Calculated properties

When the reaction N-H* + BCl3 → N-BCl2* + HCl (first ligand exchange) on NH₂-covered α-cristobalite SiO₂(101) (coverage 4.9 nm⁻²) (computational cell spanning 1.63 nm^2) is calculated with RPBE//r2SCAN+rVV10 (remark: r2SCAN+rVV10 missed its lab check on barriers; the surface is metastable, as it has a lower form), the activation energy E_a measured from the adsorbed state is 0.61 eV, the transition-state energy relative to the separated reactants is -0.09 eV, the E_a,rev (from adsorbed products) is 0.28 eV and the overall energy barrier including desorption (largest rise from any state to a subsequent one) is 0.61 eV.
We ran RPBE//r2SCAN+rVV10 on the reaction O-H* + O-Ta(NtBu)(NEt2)2* → (O)2Ta(NtBu)(NEt2)* + HNEt2 (later ligand exchange; following O-H* + Ta(NtBu)(NEt2)3 → O-Ta(NtBu)(NEt2)2* + HNEt2; the grafted Ta is bonded to two O and one OH of the surface) on hydroxylated monoclinic HfO2(001), with 7.6 bridging OH per nm² (1.06 nm² cell) (remark: r2SCAN+rVV10 missed its lab check on barriers) and found that its activation energy is 0.56 eV and its E_a,rev (from adsorbed products) is 1.16 eV.
When the reaction Ge-H* + Si2Cl6 → Ge-Si(SiCl3)Cl2* + HCl (ligand exchange on a hydrogen-ended surface; SiCl3 = trichlorosilyl) on H-covered Ge(100)-(2×1) at 1 ML (one H per dimer atom) (1.28 nm² simulation cell) is calculated with rev-vdW-DF2//r2SCAN+rVV10 (remark: not checked against measurements), the E_a from the adsorbed state is 1.50 eV, the transition-state energy relative to the separated reactants is 1.07 eV, the activation energy of the reverse reaction starting from the adsorbed products is 0.98 eV and the overall energy barrier including desorption (largest rise from any state to a later one) is 1.50 eV.